Simulation summary

Q: What does r²SCAN+rVV10 give for a surface O atom (bonded to H and Zn; accepting an H bond from O; 0.6 Å above the adsorbate-free surface's top heavy atom) beside intact adsorbed SiMe3(NMe2) on hydroxylated wurtzite ZnO(0001) with a bridging OH density of 5.6 × 10¹⁴ cm⁻² (coverage 0.92 × 10¹⁴ cm⁻²) (remark: the slab has an unscreened polarization field; a bond of the surface opens)?
A: The bonded O–H distance is 0.96 Å, the bonded O–Zn distance is 1.93 Å and the d(H···A) of the H-bond accepted from O is 2.02 Å.

Task: estimate the r²SCAN+rVV10 result for an O atom (in a molecule with no bond to the surface; bonded to H and O; accepting an H bond from O, donating an H bond to O; one of 2 alike) of intact adsorbed H2O2 on Si(100)-(2×1), with one OH and one H on each dimer, and every OH on the same side of the row (coverage 0.85 per nm²) (remark: the surface is metastable, as it has a lower form; at best metastable, as a reacted form is lower).
Answer: bonded O–H distance 0.99 Å, oxygen–oxygen bond length 1.45 Å, d(H···A) of the H-bond accepted from O 1.77 Å, length of the hydrogen bond donated to oxygen, measured between H and the acceptor 1.69 Å and z coordinate relative to the highest non-hydrogen atom of the slab without adsorbate 1.0 Å

Task: estimate the r²SCAN+rVV10 result for a surface O atom (bonded to H and 2 Hf; donating an H bond to Br; 0.2 Å below the adsorbate-free surface's top heavy atom) beside reacted HBr (split into Br (on Hf) and H (on O)) on hydroxylated monoclinic HfO₂(001) surface (7.6 bridging OH/nm²) (coverage 0.95 × 10¹⁴ cm⁻²) (remark: other products may be lower).
Answer: bonded O–H distance 0.97 Å, d_min(O–Hf) 2.10 Å, longest O-Hf bond distance 2.16 Å and length of the hydrogen bond donated to bromine, measured between H and the acceptor 2.43 Å

Q: What does r²SCAN+rVV10 give for an O atom (in a molecule with no bond to the surface; bonded to H and O; donating an H bond to O; one of 2 alike) of intact adsorbed H2O2 on α-cristobalite SiO₂(101) slab terminated by 2.4 Me3SiO and 2.4 OH groups per nm² of surface (coverage 0.61 × 10¹⁴ cm⁻²) (remark: one of several forms of this termination; at best metastable, as a reacted form is lower)?
A: The bonded O–H distance is 0.98 Å, the oxygen–oxygen bond length is 1.44 Å, the length of the hydrogen bond donated to oxygen, measured between H and the acceptor is 1.81 Å and the z coordinate relative to the highest non-hydrogen atom of the slab without adsorbate is -1.2 Å.

Task: estimate the r²SCAN+rVV10 result for an O atom (in CH2O; bonded to H and C, and to Ta of the surface) of reacted HCOOH (split into CH2O (on Ta) and O (on Ta)) on bare θ-TaN(0001), ending in Ta (coverage 1.12 × 10¹⁴ cm⁻²) (remark: the surface is metastable, as it has a lower form; other products may be lower).
Answer: bonded O–H distance 0.97 Å, bonded O–C distance 1.45 Å, adsorbate–substrate bond distance d(O–Ta) 2.31 Å and z coordinate relative to the highest non-hydrogen atom of the slab without adsorbate 2.3 Å